First-principles data

Compound	Symmetry	Case	Functional	Remark	Result
NiPtRu2	No. 156	-1.5% biaxial strain in the (0001) plane, other dimensions held	DFT-PBEsol	-	mean Fermi velocity 3.268 10⁵ m/s; energy relative to the unstrained cell 13.68 meV/atom; mean in-plane stress, positive in tension -11.43 GPa
Li3Ga	Fm-3m	-	PW91	doubtful	mean Fermi velocity 8.059 10⁵ m/s
Na	P63/mmc	-	DFT-PBEsol	doubtful	mean Fermi velocity 10.61 10⁵ m/s
Al2W	No. 225	on the lattice of TaAl2	DFT (r2SCAN)	-	mean Fermi velocity 3.794 10⁵ m/s